First-principles data

[PBEsol+D3(BJ)] Cu4Hg2SnGeS8 (space group Amm2) (remark: doubtful: it includes the strain energy of another functional's geometry): excess enthalpy over a mechanical mixture of I-42m Cu2HgSnS4 and I-42m Cu2HgGeS4 = 3.819 meV atom⁻¹